gaseous Fe(OAc)2 (name: bis(acetato)iron) was studied in binary-encounter-Bethe (BEB) theory on Hartree-Fock orbitals with an ωB97M-V threshold (remark: not checked against measurements; Hartree-Fock's electronic state may differ from DFT's), where its peak electron-impact total ionization cross section (TICS) equals 15.9 Å² and its electron energy E_max at peak ionization cross section equals 97 eV.